Crystal & System & Method & Remark & Result \\
\hline
amorphous Ga-Zn mixed oxide with a molar Ga-to-Zn ratio of 1:5 & O atom (bonded to 1 Ga and 3 Zn; 2.91 Å from the defect) at an O vacancy holding one H (charge -1; as H on metal; the missing O was bonded to 4 Zn; nearest metals Zn at 1.7 Å, Zn at 2.1 Å, Zn at 2.2 Å, Zn at 2.7 Å and Ga at 3.1 Å) & r2SCAN & not checked against measurements; a learned potential made the glass; it may ionize in a larger cell; metals trap two of the electrons, and in HSE06 such forms are almost never as stable as charge +1; without the cell's charged background, about 0.2 eV higher per unit of positive charge; with the core hole its sign may differ & initial-state O 1s core-level shift (CLS) from the mean O binding energy in the defect-free film -0.34 eV; defect-induced initial-state shift in the O 1s binding energy of the same atom -0.10 eV \\
amorphous InGaZnO4 of low density (5.53 g/cm³) & O atom (bonded to 1 In, 1 Ga and 1 Zn; 3.20 Å from the defect) at an O vacancy holding two H (charge +2; as one H on metal and a hydroxyl; the missing O was bonded to 1 In, 1 Ga and 1 Zn; nearest metals Zn at 1.9 Å, In at 2.1 Å, Ga at 2.7 Å, Zn at 3.4 Å and Zn at 3.4 Å) & r2SCAN & not checked against measurements; a learned potential made the glass; without the cell's charged background, about 0.2 eV higher per unit of positive charge; with the core hole its sign may differ & initial-state O 1s core-level shift (CLS) from the mean O binding energy in the defect-free film 0.08 eV; defect-induced initial-state shift in the O 1s binding energy of the same atom 0.15 eV \\
In-Ga-Zn oxide (amorphous, 1:1:2 metal atomic ratio) & O atom (bonded to 1 In, 1 Ga and 2 Zn; 2.39 Å from the defect) at an O vacancy holding one H (charge -1; as H on metal; the missing O was bonded to 1 In, 1 Ga and 2 Zn; nearest metals In at 1.7 Å, In at 2.1 Å, Zn at 2.2 Å, Ga at 2.7 Å and Zn at 3.2 Å) & r2SCAN & not checked against measurements; a learned potential made the glass; metals trap two of the electrons, and in HSE06 such forms are almost never as stable as charge +1; includes a lasting rearrangement of the glass; without the cell's charged background, about 0.2 eV higher per unit of positive charge; with the core hole its sign may differ & initial-state O 1s core-level shift (CLS) from the mean O binding energy in the defect-free film -0.23 eV; defect-induced initial-state shift in the O 1s binding energy of the same atom 0.34 eV \\
In-Ga-Zn oxide (amorphous, 2:1:1 metal atomic ratio) & O atom (bonded to 1 In, 1 Ga and 1 Zn; 3.95 Å from the defect) at interstitial H (charge -1; as H on metal; nearest metals Zn at 1.6 Å, Ga at 1.8 Å, In at 3.0 Å, In at 3.2 Å and Zn at 3.3 Å) & r2SCAN & not checked against measurements; a learned potential made the glass; usually not the lowest form at this charge; without the cell's charged background, about 0.2 eV higher per unit of positive charge; with the core hole its sign may differ & initial-state O 1s core-level shift (CLS) from the mean O binding energy in the defect-free film -0.86 eV; defect-induced initial-state shift in the O 1s binding energy of the same atom -0.02 eV \\
amorphous Ga2O3 & O atom (bonded to 3 Ga; 2.69 Å from the defect) at interstitial H (charge -1; as a hydroxyl; nearest metals Ga at 2.4 Å, Ga at 2.4 Å, Ga at 2.8 Å, Ga at 3.0 Å and Ga at 3.3 Å) & r2SCAN & not checked against measurements; a learned potential made the glass; metals trap two of the electrons, and in HSE06 such forms are almost never as stable as charge +1; includes a lasting rearrangement of the glass; without the cell's charged background, about 0.2 eV higher per unit of positive charge; with the core hole its sign may differ & initial-state O 1s core-level shift (CLS) from the mean O binding energy in the defect-free film -0.14 eV; defect-induced initial-state shift in the O 1s binding energy of the same atom -0.18 eV \\
amorphous In-Ga mixed oxide with a molar In-to-Ga ratio of 1:1 & O atom (bonded to 3 Ga; 2.50 Å from the defect) at an O vacancy holding two H (charge 0; as two H on metals; the missing O was bonded to 1 In and 2 Ga; nearest metals Ga at 1.8 Å, In at 2.1 Å, Ga at 2.9 Å, Ga at 3.0 Å and Ga at 3.3 Å) & r2SCAN & not checked against measurements; a learned potential made the glass; includes a lasting rearrangement of the glass; with the core hole its sign may differ & initial-state O 1s core-level shift (CLS) from the mean O binding energy in the defect-free film -0.19 eV; defect-induced initial-state shift in the O 1s binding energy of the same atom 0.06 eV \\
amorphous In-Zn mixed oxide with a molar In-to-Zn ratio of 1:5 & O atom (bonded to 2 In and 2 Zn; 2.93 Å from the defect) at interstitial H (charge -1; as a hydroxyl; nearest metals Zn at 2.3 Å, Zn at 2.3 Å, Zn at 2.6 Å, Zn at 2.7 Å and Zn at 2.9 Å) & r2SCAN & not checked against measurements; a learned potential made the glass; it may ionize in a larger cell; metals trap two of the electrons, and in HSE06 such forms are almost never as stable as charge +1; without the cell's charged background, about 0.2 eV higher per unit of positive charge; with the core hole its sign may differ & initial-state O 1s core-level shift (CLS) from the mean O binding energy in the defect-free film -0.01 eV; defect-induced initial-state shift in the O 1s binding energy of the same atom 0.02 eV \\
In-Ga-Zn oxide (amorphous, 5:1:3 metal atomic ratio) & O atom (of a hydroxyl; neighbours Zn at 1.96 Å (which has 4 O), In at 2.10 Å (5 O); H at 0.975 Å; 0.97 Å from the defect) at interstitial H (charge -1; as a hydroxyl; nearest metals Zn at 2.4 Å, Zn at 2.5 Å, In at 2.5 Å, In at 2.9 Å and In at 3.3 Å) & r2SCAN & not checked against measurements; a learned potential made the glass; it may ionize in a larger cell; metals trap two of the electrons, and in HSE06 such forms are almost never as stable as charge +1; includes a lasting rearrangement of the glass; without the cell's charged background, about 0.2 eV higher per unit of positive charge; with the core hole its sign may differ & initial-state O 1s core-level shift (CLS) from the mean O binding energy in the defect-free film 1.42 eV; defect-induced initial-state shift in the O 1s binding energy of the same atom 1.09 eV \\
amorphous Ga-Zn mixed oxide with a molar Ga-to-Zn ratio of 5:1 & O atom (bonded to 3 Ga; 3.59 Å from the defect) at an O vacancy (charge 0; the missing O was bonded to 3 Ga; nearest metals Ga at 1.4 Å, Ga at 1.5 Å, Ga at 2.1 Å, Ga at 3.2 Å and Ga at 3.3 Å) & r2SCAN & not checked against measurements; a learned potential made the glass; with the core hole its sign may differ & initial-state O 1s core-level shift (CLS) from the mean O binding energy in the defect-free film 0.67 eV; defect-induced initial-state shift in the O 1s binding energy of the same atom 0.38 eV \\
In-Ga-Zn oxide (amorphous, 1:3:6 metal atomic ratio) & O vacancy holding two H (charge +2) & r2SCAN & not checked against measurements; a learned potential made the glass; without the cell's charged background, about 0.2 eV higher per unit of positive charge; with the core hole its sign may differ; some sites aren't minima in HSE06; some sites include a lasting rearrangement of the glass & ΔBE(O 1s) (initial state, with defect minus without for the same atoms, mean over non-OH O at r ≤ 4 Å from the defect, 4-site average) 0.18 eV; defect-induced change in the average initial-state 1s binding energy of the same non-hydroxyl oxygen atoms within 4 Å of the defect (minimum across 4 sites) 0.15 eV; initial-state O 1s core-electron binding energy shift (ΔCEBE) from the same atoms in the defect-free host, averaged over non-hydroxyl O within 4 Å of the defect, maximum of 4 sites sampled 0.20 eV \\